With r2SCAN+rVV10, we obtain for a two-dimensional structure of Zr2Sn2S7Se in Pm, monoclinic (2 layers) a CBM effective mass of 0.38 m_0.
Calculations on Pb2SnS2Se in P-3m1, trigonal with r2SCAN+rVV10 (remark: doubtful: the gap is so narrow that the bands may be inverted) yield a CBM effective mass of 0.12 m_0.
With DFT (PBEsol), we obtain for Rb2KV3Cl18 in Imm2, orthorhombic (remark: doubtful) a CBM effective mass of 1.73 m_0.
Calculations on Cd2Zn3S4Se in I-4m2, tetragonal with AM05 yield a CBM effective mass of 0.14 m_0.
With DFT-LDA, we obtain for KHg2AlS4 in I222, orthorhombic a CBM effective mass of 0.27 m_0.
Calculations on a two-dimensional structure of AgInP2Se6 in P-31c, trigonal (1 layer) with rVV10 yield a CBM effective mass of 0.20 m_0.
With r2SCAN+rVV10, we obtain for Sn3ZnO4 in Pm a CBM effective mass of 0.30 m_0.
Calculations on Pb2Sn2SeS2Te in Amm2, orthorhombic with TASK yield a CBM effective mass of 0.25 m_0.
With N12-SX, we obtain for SrCaAg2O4 in P-1 a CBM effective mass of 0.41 m_0.
With HISS, we obtain for a two-dimensional structure of As2S2Se in P2_1/c, monoclinic (2 layers) a CBM effective mass of 0.92 m_0.
With optB88-vdW, we obtain for LaHS2 in P2_1/m, monoclinic a CBM effective mass of 1.80 m_0.
Calculations on In4AlAs5 in I-4, tetragonal with r2SCAN+rVV10 yield a CBM effective mass of 0.04 m_0.
With DFT (PBEsol), we obtain for SrSiAs2 in I-42d, tetragonal a CBM effective mass of 0.37 m_0.
With WC, we obtain for KAuCl2 in C2/m a CBM effective mass of 0.71 m_0.
With MS0, we obtain for RbK2H2F in I4/mmm a CBM effective mass of 0.85 m_0.
Calculations on a two-dimensional structure of ScSCl in Pmmn, orthorhombic (3 layers) with r2SCAN+D3(BJ) (remark: doubtful) yield a CBM effective mass of 1.36 m_0.